Calculated properties

1. Cr2Co3Ir3 (Fmmm, #69), +0.75% [100] uniaxial strain: PBEsol+DMFT largest persistent d-electron local moment in the paramagnet 0.879 Bohr magnetons, maximum instantaneous local moment of a d shell 2.219 Bohr magnetons, QP mass enhancement 1.686
2. ordered InSe0.5S0.5 (P-3m1, #164): PET-OMAD-S+D3(BJ) (machine-learned potential) elastic constant C44 14.58 GPa, isotropic Poisson ratio (VRH) 0.289
3. TaOF2 (P4/mmm, #123): DFT (r2SCAN) electronic density of states near the Fermi level (within about 0.2 eV) 0.443 states/eV per atom, average Fermi velocity 4.515 10⁵ m/s, Hill shear modulus 46.82 GPa, VRH Young's modulus 127.5 GPa, elastic constant C11 331.5 GPa, elastic constant C12 26.09 GPa
4. Cu2Bi (P63/mmc), on the lattice of Cu2In: DFT (r2SCAN) mean nearest-neighbour distance 2.582 Å, average Bi-site bond length (11 nearest neighbors) 2.744 Å